Computed values

Se1 Te1(110) surface in P4/mmm, thickness t = 11.6 Å / PET-OMat-S (machine-learned potential) / surface energy 0.15 J/m²
Hg2 Mg1(100) surface in I4/mmm, thickness t = 7.8 Å / PBE / surface energy 0.43 J/m²
alpha-Zr(0001) surface in P6₃/mmc, thickness t = 15.4 Å / optB88-vdW (remark: doubtful: it includes the strain energy of another functional's geometry) / surface energy 1.84 J/m² [observed: Zr (α (hcp), P63/mmc): mean surface energy = 1.9 J/m²]
Nb2Cr2CN in P4mm, (110) surface, 6.4 Å film / MACE-MPA-0 (machine-learned potential) / surface energy 2.06 J/m²
AgCu2Sn in Pmn21, (100) surface, 6.7 Å film / r2SCAN (remark: doubtful: it includes the strain energy of another functional's geometry) / surface energy 0.84 J/m²
Ge1 Sc2 Se1 Te3(010) surface in Imm2, thickness t = 8.7 Å / PET-OMAD-S (machine-learned potential) / surface energy 0.36 J/m²
rutile HfO2 in P42/mnm, (100) surface, 12.0 Å film / MACE-MPA-0 (machine-learned potential) / surface energy 1.12 J/m²
2H-CuInO₂(11-20) surface in P6₃/mmc, thickness t = 6.7 Å / PBEsol+D3 (remark: doubtful: it includes the strain energy of another functional's geometry) / surface energy 1.23 J/m²